Calculations on La2Co3 in Cmce (+2% biaxial strain in the (001) plane) with PET-OMat-S (machine-learned potential) yield an energy relative to the unstrained cell of 1.809 meV/atom and a mean in-plane stress, positive in tension of 0.673 GPa. Calculations on AgLiS in Cmcm, No. 63 (-1% isotropic strain within the (010) plane) with PET-OMAD-S (machine-learned potential) yield an energy relative to the unstrained cell of 0.470 meV/atom and a mean in-plane stress, positive in tension of -0.428 GPa.